DFT results

dissociation of adsorbed C₂H₆ into 2 adsorbed CH₃ on the N/Ti-terminated TiN(100) surface by harmonic transition-state theory on rev-vdW-DF2 (remark: this method missed its lab check on barriers) → log10 of the forward rate constant in s⁻¹ (200 °C) -17.5, log10 of the forward rate constant in s⁻¹ (300 °C) -12.4, log10 of the forward rate constant in s⁻¹ (400 °C) -8.8, log10 of the backward rate constant in s⁻¹ (300 °C, per site at unit coverages) -6.9, log10 of the reaction probability per collision from the gas (300 °C) -24.7